Task: estimate the transition-state theory on optB88-vdW//r2SCAN+rVV10 result for the reaction C6H4N3* + H2O → benzotriazole + OH* at a full inhibitor layer of benzotriazole (bound by benzotriazole + OH* → C6H4N3* + H2O; 2.1 per nm²) on OH-terminated amorphous SiO2 (4.1 OH nm⁻²) (in-plane cell area 1.45 nm², pressure of the gas 10 Pa) (remark: r2SCAN+rVV10 missed its lab check on layers' densities and losses; a higher saddle may lie on the way; one patch of a glass that a learned potential made; the slab has a lower form).
Answer: log10(r_net / s⁻¹) per site at 150 °C, competing reactions neglected 0.1, log10(r_net / s⁻¹) per site at 250 °C, competing reactions neglected 0.2, log10(r_net / s⁻¹) per site at 350 °C, competing reactions neglected 0.3 and log10(r_net / s⁻¹) per site at 450 °C, competing reactions neglected 0.3

Q: What does transition-state theory on optB88-vdW//r2SCAN+rVV10 give for the reaction [C4H9S]* + HfCl4 → Cl* + [C4H9S]HfCl3 at a full inhibitor layer of butanethiol (bound by BuSH + OH* → C4H9S* + H2O; 5.6 per nm²), less one molecule per cell, on Cu2O(100) with 5.6 bridging OH/nm² (model of native copper oxide) (in-plane cell area 1.43 nm², pressure of the gas 10 Pa) (remark: not checked against measurements; from a constrained structure, not a true saddle; the true top may be higher; with estimated vibrations)?
A: The log10(r_net / s⁻¹) per site at 150 °C, competing reactions neglected is -21.2, the log10(r_net / s⁻¹) per site at 250 °C, competing reactions neglected is -17.2 and the log10(r_net / s⁻¹) per site at 350 °C, competing reactions neglected is -14.5.

Q: What does transition-state theory on r2SCAN+rVV10 give for the reaction [C4H9S]* + Hf(OtBu)4 → OtBu* + [C4H9S]Hf(OtBu)3* (Hf(OtBu)4 = tetrakis(tert-butoxo)hafnium) at a full inhibitor layer of butanethiol (bound by BuSH → C4H9S* + ½ H2; 6.1 per nm²) on Cu (111), bare (in-plane cell area 1.48 nm², pressure of the gas 10 Pa) (remark: not checked against measurements; a higher saddle may lie on the way; a product has no bond to the surface, and might desorb; a surface atom is drawn up, over an unknown barrier; an inhibitor lifts off the surface, over an unknown barrier; an unconfirmed saddle; the product can fall back, so it assumes a further step that takes 1 s; with estimated vibrations)?
A: The log10(r_net / s⁻¹) per site at 150 °C, competing reactions neglected is -46.2, the log10(r_net / s⁻¹) per site at 250 °C, competing reactions neglected is -40.4 and the log10(r_net / s⁻¹) per site at 350 °C, competing reactions neglected is -36.4.

Q: What does transition-state theory on optB88-vdW//r2SCAN+rVV10 give for the reaction Hf(NMe2)4 → C8H23HfN4* + H* (by C-H scission; Hf(NMe2)4 = tetrakis(dimethylamido)hafnium) at a full inhibitor layer of (dimethylamino)trimethylsilane (bound by SiMe3(NMe2) → SiC5H14N* + ½ H2; 2.0 per nm²), less one molecule per cell, on W (110), bare (in-plane cell area 1.48 nm², pressure of the gas 10 Pa) (remark: not checked against measurements; an unconfirmed saddle; with estimated vibrations)?
A: The log10(r_net / s⁻¹) per site at 150 °C, competing reactions neglected is 4.1, the log10(r_net / s⁻¹) per site at 250 °C, competing reactions neglected is 4.1 and the log10(r_net / s⁻¹) per site at 350 °C, competing reactions neglected is 4.0.

Task: estimate the transition-state theory on r2SCAN+rVV10 result for the reaction MoO2Cl2 → MoO2Cl* + Cl* at a full inhibitor layer of butylphosphonic acid (bound by BuPO3H2 → PC4H10O3* + ½ H2; 5.9 per nm²), less one molecule per cell, on Mo (110), bare (in-plane cell area 1.54 nm², pressure of the gas 10 Pa) (remark: not checked against measurements; from a constrained structure, not a true saddle; other bonds change too; the adsorbed precursor is ionized, so this holds only at about one per cell; the product can fall back, so it assumes a further step that takes 1 s; the reference layer relaxed to a lower form; the top may be a constrained point on the way into the layer; with estimated vibrations).
Answer: log10(r_net / s⁻¹) per site at 250 °C, competing reactions neglected -3.7, log10(r_net / s⁻¹) per site at 400 °C, competing reactions neglected -3.1 and log10(r_net / s⁻¹) per site at 550 °C, competing reactions neglected -4.1

Task: estimate the transition-state theory on ωB97M-V//r2SCAN+rVV10 result for the reaction O-[C3H9Si]* + MoO2Cl2 → O-MoOCl2(O[C3H9Si])* at a full inhibitor layer of (dimethylamino)trimethylsilane (bound by SiMe3(NMe2) + H* → SiC3H9* + C2H7N; 2.7 per nm²) on amorphous MoO3 with an OH density of 4.1 nm⁻², as a model of native Mo oxide (in-plane cell area 1.46 nm², pressure of the gas 10 Pa) (remark: not checked against measurements; from a constrained structure, not a true saddle; one patch of a glass that a learned potential made; the product can fall back, so it assumes a further step that takes 1 s; with estimated vibrations).
Answer: log10(r_net / s⁻¹) per site at 250 °C, competing reactions neglected -11.4, log10(r_net / s⁻¹) per site at 400 °C, competing reactions neglected -12.0 and log10(r_net / s⁻¹) per site at 550 °C, competing reactions neglected -12.4

Q: What does transition-state theory on optB88-vdW//r2SCAN+rVV10 give for the reaction Ru(C6H6)(chd) → Ru(C6H6)* + chd (Ru(C6H6)(chd) = (benzene)(1,3-cyclohexadiene)ruthenium) on OH-terminated amorphous Ta2O5 (4.7 OH nm⁻²) (in-plane cell area 1.27 nm², pressure of the gas 10 Pa) (remark: r2SCAN+rVV10 missed its lab check on sticking probabilities; a lower path may exist; one patch of a glass that a learned potential made; the saddle may be that of another motion; the slab has a lower form; with estimated vibrations)?
A: The log10(r_net / s⁻¹) per site at 150 °C, competing reactions neglected is -13.2, the log10(r_net / s⁻¹) per site at 250 °C, competing reactions neglected is -10.0, the log10(r_net / s⁻¹) per site at 350 °C, competing reactions neglected is -8.7 and the log10(r_net / s⁻¹) per site at 450 °C, competing reactions neglected is -7.7.

Task: estimate the transition-state theory on rev-vdW-DF2//r2SCAN+rVV10 result for the reaction [C5H6O2]H* + Hf(MeCp)2Me(OMe) → [C5H6O2]Hf(MeCp)2(OMe)* + CH4 (Hf(MeCp)2Me(OMe) = methoxo(methyl)bis(methylcyclopentadienyl)hafnium) at a full inhibitor layer of acetylacetone (enol) (bound by Hacac → C5H7O2* + ½ H2; 2.5 per nm²) on Ru (0001), bare (in-plane cell area 1.57 nm², pressure of the gas 10 Pa) (remark: not checked against measurements; with estimated vibrations).
Answer: log10(r_net / s⁻¹) per site at 150 °C, competing reactions neglected -8.4, log10(r_net / s⁻¹) per site at 250 °C, competing reactions neglected -7.6 and log10(r_net / s⁻¹) per site at 350 °C, competing reactions neglected -7.1

Q: What does transition-state theory on rev-vdW-DF2//r2SCAN+rVV10 give for the reaction N-H* + MoO2Br2 → N-MoOBr2(OH)* on a-Si3N4 with 4.3 NH2/nm² and 4.3 NH/nm² (in-plane cell area 1.16 nm², pressure of the gas 10 Pa) (remark: this method missed its lab check on sticking probabilities; a lower path may exist; its edge-sharing tetrahedra may be unusually reactive; one patch of a glass that a learned potential made; the product can fall back, so it assumes a further step that takes 1 s; the product is barely a minimum; the slab has a lower form; with estimated vibrations)?
A: The log10(r_net / s⁻¹) per site at 150 °C, competing reactions neglected is -6.8, the log10(r_net / s⁻¹) per site at 250 °C, competing reactions neglected is -7.5, the log10(r_net / s⁻¹) per site at 350 °C, competing reactions neglected is -8.4 and the log10(r_net / s⁻¹) per site at 450 °C, competing reactions neglected is -9.1.

Task: estimate the transition-state theory on r2SCAN+rVV10 result for the reaction MoO2Cl2 → MoO2Cl* + Cl* on OH-terminated amorphous InGaZnO4 (6.9 OH nm⁻²) (in-plane cell area 1.16 nm², pressure of the gas 10 Pa) (remark: this method missed its lab check on sticking probabilities; no saddle was found; one patch of a glass that a learned potential made; the adsorbed molecule has a nearly broken bond; the product can fall back, so it assumes a further step that takes 1 s; the slab has a lower form).
Answer: log10(r_net / s⁻¹) per site at 150 °C, competing reactions neglected 4.3, log10(r_net / s⁻¹) per site at 250 °C, competing reactions neglected 4.2, log10(r_net / s⁻¹) per site at 350 °C, competing reactions neglected 3.6 and log10(r_net / s⁻¹) per site at 450 °C, competing reactions neglected 1.4

Q: What does transition-state theory on r2SCAN+rVV10 give for the reaction O-H* + HfCl4 → O-HfCl3* + HCl at a full inhibitor layer of butylamine (bound by BuNH2 + OH* → C4H10N* + H2O; 4.2 per nm²) on OH-terminated amorphous HfO2 (6.7 OH nm⁻²) (in-plane cell area 1.19 nm², pressure of the gas 10 Pa) (remark: not checked against measurements; from a constrained structure, not a true saddle; one patch of a glass that a learned potential made; the top may be a constrained point on the way into the layer; with estimated vibrations)?
A: The log10(r_net / s⁻¹) per site at 150 °C, competing reactions neglected is 1.0, the log10(r_net / s⁻¹) per site at 250 °C, competing reactions neglected is 0.5 and the log10(r_net / s⁻¹) per site at 350 °C, competing reactions neglected is 0.2.

Q: What does transition-state theory on HSE06-D3(BJ)//r2SCAN+rVV10 give for the reaction O-H* + SiHCl3 → O-SiHCl2* + HCl on OH-terminated amorphous Al2O3 (7.2 OH nm⁻²) (in-plane cell area 1.11 nm², pressure of the gas 10 Pa) (remark: r2SCAN+rVV10 missed its lab check on sticking probabilities; includes a surface proton's move; one patch of a glass that a learned potential made; other bonds change too; the slab has a lower form)?
A: The log10(r_net / s⁻¹) per site at 150 °C, competing reactions neglected is 4.3, the log10(r_net / s⁻¹) per site at 250 °C, competing reactions neglected is 4.3, the log10(r_net / s⁻¹) per site at 350 °C, competing reactions neglected is 4.3 and the log10(r_net / s⁻¹) per site at 450 °C, competing reactions neglected is 4.2.

Task: estimate the transition-state theory on r2SCAN+rVV10 result for the reaction MoCl5 → MoCl4* + Cl* at a full inhibitor layer of aniline (bound by aniline → C6H6N* + H*; 4.5 per nm²) on pristine C54-TiSi2(001) (in-plane cell area 1.57 nm², pressure of the gas 10 Pa) (remark: not checked against measurements; from a constrained structure, not a true saddle; other bonds change too; the adsorbed precursor is ionized, so this holds only at about one per cell; the inhibitors move aside, over an unknown barrier; the product can fall back, so it assumes a further step that takes 1 s; the slab has a lower form; the top may be a constrained point on the way into the layer; with estimated vibrations).
Answer: log10(r_net / s⁻¹) per site at 250 °C, competing reactions neglected -16.0, log10(r_net / s⁻¹) per site at 400 °C, competing reactions neglected -12.8 and log10(r_net / s⁻¹) per site at 550 °C, competing reactions neglected -12.7

Q: What does transition-state theory on HSE06-D3(BJ)//r2SCAN+rVV10 give for the reaction MoO2Cl2 → MoO2Cl* + Cl* at a full inhibitor layer of acetic acid (bound by AcOH + OH* → C2H3O2* + H2O; 5.7 per nm²) on Co native oxide surface model: wurtzite CoO(0001), 5.7 OH/nm², all bridging (in-plane cell area 1.40 nm², pressure of the gas 10 Pa) (remark: not checked against measurements; from a constrained structure, not a true saddle; its electronic state is in doubt; other bonds change too; the product can fall back, so it assumes a further step that takes 1 s; with estimated vibrations)?
A: The log10(r_net / s⁻¹) per site at 250 °C, competing reactions neglected is -18.1, the log10(r_net / s⁻¹) per site at 400 °C, competing reactions neglected is -16.9 and the log10(r_net / s⁻¹) per site at 550 °C, competing reactions neglected is -16.2.

Q: What does transition-state theory on optB88-vdW//r2SCAN+rVV10 give for the reaction Ru(EtCp)(NC4H4) → Ru(NC4H4)* + EtCp* (Ru(EtCp)(NC4H4) = (ethylcyclopentadienyl)(pyrrolyl)ruthenium) on hydroxylated ZrO2(-111) in the monoclinic phase, with 4.5 bridging OH/nm² (in-plane cell area 1.33 nm², pressure of the gas 10 Pa) (remark: r2SCAN+rVV10 missed its lab check on sticking probabilities; the product can fall back, so it assumes a further step that takes 1 s; with estimated vibrations)?
A: The log10(r_net / s⁻¹) per site at 150 °C, competing reactions neglected is -30.1, the log10(r_net / s⁻¹) per site at 250 °C, competing reactions neglected is -24.2, the log10(r_net / s⁻¹) per site at 350 °C, competing reactions neglected is -21.8 and the log10(r_net / s⁻¹) per site at 450 °C, competing reactions neglected is -20.7.

Q: What does transition-state theory on r2SCAN+rVV10 give for the reaction N-H* + Si3H8 → N-SiH(SiH3)2* + H2 on amorphous Si2N2O with 1.7 NH2, 3.4 OH and 3.4 NH per nm² (1.18 nm² cell, gas at 10 Pa) (remark: this method missed its lab check on sticking probabilities; its edge-sharing tetrahedra may be unusually reactive; one patch of a glass that a learned potential made; the slab has a lower form; with estimated vibrations)?
A: The log10(r_net / s⁻¹) per site at 150 °C, competing reactions neglected is -14.6, the log10(r_net / s⁻¹) per site at 250 °C, competing reactions neglected is -12.1, the log10(r_net / s⁻¹) per site at 350 °C, competing reactions neglected is -10.4 and the log10(r_net / s⁻¹) per site at 450 °C, competing reactions neglected is -9.1.